Computed values

Q: What does PBEsol + Boltzmann transport give for Ir2P (space group Fm-3m) (remark: the same calculation in r2SCAN missed its lab check; the phonons aren't converged; the lattice has imaginary phonons at 295 K in one or more functionals)?
A: The EMFP at 295 K (ρλ product / phonon-limited resistivity) is 21.7 nm and the current-weighted electron mean free path at 295 K is 22.4 nm.

Q: What does RPBE on r2SCAN+rVV10 geometries give for a wurtzite-phase Al₀.₆₇Sc₀.₃₃N (0001) layer between two grounded Ti-terminated TiN (111) contacts (8 cation planes thick, ordered alloy with zigzag chains of the rarer cation, at +2% biaxial strain, rock-salt TiN strained to fit the film, abrupt single-domain model) (remark: the same calculation in HSE06 missed its lab check)?
A: The electron SBH at the interface on the tail side of the polarization vector is 0.37 eV, the electron Schottky barrier height with polarization pointing toward the interface is 1.34 eV, the hole barrier Φh at the interface with negative bound polarization charge is 2.34 eV and the hole SBH at the interface on the head side of the polarization vector is 1.37 eV.